Calculations on lanthanum on the tantalum site (site 2 of 2) in 1T'-TaTe2 (C2/m) (5.56% La) with r2SCAN+D3(BJ) (remark: doubtful: the cells may differ in a second way, such as a distortion that only some of them made, so their differences needn't come from the stated change) yield an a of 15.01 Å, a b-axis length of 3.695 Å, a c lattice constant of 9.421 Å and a change in cell volume per atom of 2.520 %. With BEEF-vdW, we obtain for LaGa2Si2 (P-3m1) a DOS within ~0.4 eV of EF of 0.372 states/eV per atom. Calculations on the (001) face of CoGeTe (Pbca) (5.5 Å film) with DFT-PBEsol yield an electron work function of 4.86 eV. Calculations on Mg2Sc4Sn3Si (Amm2) with SCAN+rVV10 yield a R(589 nm) of 52.43 %, a refractive index n (λ = 589 nm) of 3.015, an optical extinction coefficient at a wavelength of 589 nm of 3.038, a refractive index n (λ = 193 nm) of 1.040 and an optical extinction coefficient at a wavelength of 193 nm of 2.482. With r2SCAN+SOC, we obtain for the (110) face of Au3Ag2 (I4/mmm) (6.1 Å film) (remark: doubtful: it includes the strain energy of another functional's geometry) a γ_surf of 1.10 J/m2. With r2SCAN+rVV10, we obtain for an ultrathin sheet of CdMn2Br6 (P-31m) (2 layers) a cleavage energy Ecl of 0.21 J/m2. Calculations on a neutral H interstitial in CsAcSSe (R3m) (28-atom cell) with DFT-HSE06 yield a calculated maximum gap around the Fermi energy of 1.765 eV, a calculated energy gap between occupied and unoccupied states of 1.765 eV and a maximum site-projected spin moment of 0.201 μ_B. With DFT-r2SCAN, we obtain for Zr2Pt2SiGe (Pmn21) a cell volume per atom of 16.8 A^3/atom.